DFT results

bare Co(0001), surface Co atom (bonded to 9 Co, and to C and Co of the adsorbate; level with the adsorbate-free surface's top heavy atom; one of 2 alike) beside intact adsorbed CoCp(CO)2, coverage 1.19 per nm² by r2SCAN ΔSCF on r2SCAN+rVV10 geometries (remark: its lab check passed, but had no case like this; its calibration, in a metal, may not carry over; about the mean of a spin-split line) -> Co 2p3/2 core-level binding energy relative to E_F (calibrated against one experimental peak) 778.35 eV